Computed values

Crystal, System, Functional, Remark, Result
tetragonal (P42/nmc) HfO2 with Mg on 3.12% of the cation sites and Mo on 3.12% of the cation sites, "stress-free, one quasi-random Hf30MgMoO64 cell", HSE06 on r2SCAN+rVV10 geometries, not checked against measurements, calculated band gap (counting any defect levels) 3.51 eV
tetragonal (P42/nmc) HfO2 with Sr on 6.25% of the cation sites and Mo on 6.25% of the cation sites, "stress-free, one quasi-random Hf28Sr2Mo2O64 cell", HSE06 on r2SCAN+rVV10 geometries, "not checked against measurements; the tetragonal cell is distorted, and is tetragonal only on average", calculated band gap (counting any defect levels) 3.44 eV
perovskite KTaO3 with 4 K replaced by Na in a supercell of 8 formula units, "one quasi-random cell, stress-free, space group Pmm2", DD-PBE0 on r2SCAN+rVV10 geometries, not checked against measurements; functionals give different space groups, calculated band gap 3.92 eV
B3-type ZnO:Ce with cation-site occupancies of 4.17% Ce and 4.17% compensating vacancies, "unstressed, disorder represented by a single Zn44Ce2O48 quasirandom cell", DFT (PBEsol), the same calculation in HSE06 missed its lab check, calculated band gap (counting any defect levels) 0.86 eV
"Li-Y codoped zincblende ZnO with 16.7% and 16.7% of the cations replaced, respectively", "unstressed, disorder represented by a single Zn32Li8Y8O48 quasirandom cell", DFT-LDA, the same calculation in HSE06 missed its lab check, calculated band gap (counting any defect levels) 1.59 eV
"calcium-doped HfO2 in the polar Pca2_1 phase, Ca on 6.25% of cation sites with compensating V_O on 3.12% of O sites", "epitaxial constraint: polar phase (001), biaxial strain -2%, orientation of lowest energy for this phase, 1 SQS, Hf30Ca2O62", r2SCAN meta-GGA, not checked against measurements, calculated band gap (counting any defect levels) 4.13 eV
rock salt ZnO with Na on 4.17% of the cation sites and B on 4.17% of the cation sites, "stress-free, one quasi-random Zn44Na2B2O48 cell", r2SCAN+rVV10, the same calculation in HSE06 missed its lab check, calculated band gap (counting any defect levels) 1.65 eV
Pca2₁ ZrO2 with 12.5% Gd on cation sites and 6.25% F on anion sites, "unstressed, disorder represented by a single Zr28Gd4O60F4 quasirandom cell", HSE06 on r2SCAN+rVV10 geometries, not checked against measurements; 4f levels left out, calculated band gap (counting any defect levels) 5.50 eV
perovskite-type BaTiO3/BaZrO3 superlattice with (001) interfaces, "3 and 1 cation planes in turn, stress-free, space group Pmc21", DFT-LDA, not checked against measurements, calculated band gap 2.38 eV
rutile TiO2 codoped with 1 Y_Ti and 1 P_Ti per 16 f.u., "lowest-energy config. found, stress σ = 0, s.g. P1", DD-PBE0 on r2SCAN+rVV10 geometries, not checked against measurements; the rutile cell can't hold a distortion that may lower it, calculated band gap 3.40 eV
monoclinic (P21/c) Hf0.5Zr0.5O2 with Zn on 3.12% of the cation sites and W on 3.12% of the cation sites, "stress-free, one quasi-random Hf15Zr15ZnWO64 cell", HSE06 on r2SCAN+rVV10 geometries, not checked against measurements, calculated band gap (counting any defect levels) 3.74 eV
cation-deficient wurtzite Zn0.67Mg0.33O with 4.17% of cation sites vacant to compensate La on 8.33% of cation sites, "stress-free, one Zn26Mg16La4O48 SQS, most favourable unconstrained ferroelectric reversal path identified in a cell of 48 f.u.", HSE06 on r2SCAN+rVV10 geometries, -, calculated band gap (at the transition state) 3.40 eV
"La- and Nb-codoped o-HfO2 (Pca2₁), La at 6.25% and Nb at 6.25% of the cation sublattice", "(001) film, in-plane biaxial strain 0%, a single quasi-random Hf28La2Nb2O64 configuration, best (lowest) unconstrained path found for reversing P in 32 f.u.", HSE06 on r2SCAN+rVV10 geometries, -, calculated band gap (at the transition state) 4.63 eV
polar orthorhombic (Pca21) ZrO2 with Y on 6.25% of the cation sites and Cl on 3.12% of the anion sites, "stress-free, one quasi-random Zr30Y2O62Cl2 cell", HSE06 hybrid DFT, not checked against measurements, calculated band gap (counting any defect levels) 5.43 eV
"Sr- and Mo-codoped o-ZrO2 (Pca2₁), Sr at 3.12% and Mo at 3.12% of the cation sublattice", "unstressed, disorder represented by a single Zr30SrMoO64 quasirandom cell", DFT (PBEsol), not checked against measurements, calculated band gap (counting any defect levels) 1.88 eV
wurtzite ZnO with Co on 8.33% of the cation sites, "stress-free, one quasi-random Zn44Co4O48 cell", HSE06 hybrid DFT, this method missed its lab check, calculated band gap (counting any defect levels) 1.95 eV